Calculated properties

Li3O4U (space group P2/c, no. 13) / SevenNet-l3i5 (machine-learned potential) / formation energy -2.55 eV per atom
CoNRhSr2 (space group P4/mmm, no. 123) / MS0 (remark: doubtful: the cell isn't fully relaxed) / formation energy -0.07 eV per atom
Al13P2 (space group R-3m, no. 166) / r²SCAN / formation energy 0.14 eV per atom
PbTa7O9 (space group P4/mmm) / MACE-MPA-0 (machine-learned potential) / formation energy -2.14 eV per atom
Hf3SnSe8 (space group R-3m) / BEEF-vdW (remark: doubtful: it includes the strain energy of another functional's geometry) / formation energy -1.02 eV per atom
Au2Zr3 (space group I4/mmm, no. 139) / DFT-LDA (remark: doubtful: it includes the strain energy of another functional's geometry) / formation energy -0.42 eV per atom
Cu4MnPd3 (space group Immm, no. 71) / MACE-MPA-0 (machine-learned potential) / formation energy -0.16 eV per atom
Cl6CsNaTlY (space group F-43m, no. 216) / optB88-vdW / formation energy -2.21 eV per atom
GaAl4N5 (space group I4/m) / WC (remark: doubtful: it includes the strain energy of another functional's geometry) / formation energy -1.33 eV per atom
MnP2PtY (space group I-4m2, no. 119) / MACE-MPA-0 (machine-learned potential) / formation energy -0.91 eV per atom
Ge3La4S2SnY4 (space group Amm2, no. 38) / WC (remark: doubtful: it includes the strain energy of another functional's geometry) / formation energy -1.03 eV per atom
CaGaIr2Y (space group Imm2, no. 44) / DFT-LDA (remark: doubtful: it includes the strain energy of another functional's geometry) / formation energy -0.72 eV per atom
CsPbSb (space group P6_3mc, no. 186) / optPBE-vdW / formation energy -0.38 eV per atom
AuCaCuSn2 (space group P2/c, no. 13) / SOGGA (remark: doubtful: it includes the strain energy of another functional's geometry) / formation energy -0.43 eV per atom
Cu4S (space group P-42_1c, no. 114) / mBEEF (remark: doubtful: it includes the strain energy of another functional's geometry) / formation energy 0.18 eV per atom
AlCo2Mo (space group Fm-3m, no. 225) / DFT-LDA (remark: doubtful) / formation energy -0.22 eV per atom